DFT results

Crystal	System	Method	Remark	Bond dissociation energy D_0 [eV]
the gas-phase dissociation ZnMe(OSiMe3) → Zn(OSiMe3) + CH3	-	PBE0-D3(BJ)//ωB97X-D3(BJ)	not checked against measurements	3.18
the gas-phase dissociation HfF4(AsH3) → HfF4 + AsH3	-	B2GP-PLYP-D3(BJ)//ωB97X-D3(BJ)	not checked against measurements	0.43
gas-phase dissociation P(NMe2) → P + NMe2	-	ωB97M-V//ωB97X-D3(BJ)	not checked against measurements	3.00
the gas-phase dissociation CuCp(OH) → Cu(OH) + Cp	-	B2GP-PLYP-D3(BJ)//ωB97X-D3(BJ)	not checked against measurements; the double hybrid and the other functionals disagree	1.41
gas-phase dissociation PH2(NHtBu) → PH(NHtBu) + H	-	CCSD(T)//ωB97X-D3(BJ)	not checked against measurements	3.18
gas-phase dissociation SiMe(NMe2)2 → Si(NMe2)2 + CH3	-	ωB97M-V//ωB97X-D3(BJ)	not checked against measurements	1.64
gas-phase dissociation SiH3(iBu) → SiH2(iBu) + H	-	r2SCAN-D4//ωB97X-D3(BJ)	not checked against measurements	3.72
gas-phase dissociation AlMe(NH2) → Al(NH2) + CH3	-	ωB97M-V//ωB97X-D3(BJ)	not checked against measurements	1.53
the gas-phase dissociation Ge(OH)(acac) → Ge(acac) + OH	acac: acetylacetonato	ωB97M-V//ωB97X-D3(BJ)	not checked against measurements	4.45
gas-phase GaCl$_3$(AsH$_3$) fragmentation yielding GaCl$_3$ and AsH$_3$	-	ωB97M-V//ωB97X-D3(BJ)	not checked against measurements	0.51
gas-phase dissociation Al(CH2Ph)Cl2 → AlCl2 + CH2Ph	-	B2GP-PLYP-D3(BJ)//ωB97X-D3(BJ)	not checked against measurements; spin-contaminated	3.13
gas-phase dissociation (SiH2O)3 → H5O3Si3 (SMILES O1[SiH]O[SiH2]O[SiH2]1) + H	parent molecule: cyclotrisiloxane	r2SCAN-D4//ωB97X-D3(BJ)	not checked against measurements	3.81
gas-phase dissociation Ir(NMe2)3 → Ir(NMe2)2 + NMe2	-	ωB97M-V//ωB97X-D3(BJ)	not checked against measurements	2.89
dissociation of HfCl$_4$(OH$_2$) into HfCl$_3$(OH$_2$) and Cl in the gas phase	-	r2SCAN-D4//ωB97X-D3(BJ)	not checked against measurements	5.15
dissociation of SiF$_3$(NCO) into SiF$_2$(NCO) and F in the gas phase	-	B2GP-PLYP-D3(BJ)//ωB97X-D3(BJ)	not checked against measurements	6.94
gas-phase dissociation SiMe3(OMe) → SiMe3 + OCH3	-	B2GP-PLYP-D3(BJ)//ωB97X-D3(BJ)	not checked against measurements	5.03
gas-phase dissociation GeCl3(NMe2) → GeCl3 + NMe2	-	r2SCAN-D4//ωB97X-D3(BJ)	not checked against measurements	2.75
dissociation of AsO$_2$(OH) into AsO(OH) and O in the gas phase	-	B2GP-PLYP-D3(BJ)//ωB97X-D3(BJ)	not checked against measurements	2.81
gas-phase dissociation HtBu-amd → (CH3)3CNHC(CH2)NC(CH3)3 + H	parent molecule: N,N'-di-tert-butylacetamidine	PBE0-D3(BJ)//ωB97X-D3(BJ)	not checked against measurements	3.94
the gas-phase dissociation AsO(OH) → AsO + OH	-	ωB97M-V//ωB97X-D3(BJ)	not checked against measurements	3.94
gas-phase dissociation Cu(OiPr) → Cu + OiPr	-	CCSD(T)//ωB97X-D3(BJ)	not checked against measurements	2.90
gas-phase dissociation HfI(NMe2)2 → HfI(NMe2) + NMe2	-	B2GP-PLYP-D3(BJ)//ωB97X-D3(BJ)	not checked against measurements	4.01
gas-phase dissociation RhCp(thf) → Rh(thf) + Cp	thf: tetrahydrofuran	r2SCAN-D4//ωB97X-D3(BJ)	not checked against measurements; a ground state's spin is unsure	3.62
the gas-phase dissociation IrO(OH) → IrO + OH	-	B2GP-PLYP-D3(BJ)//ωB97X-D3(BJ)	not checked against measurements; a ground state's spin is unsure	4.66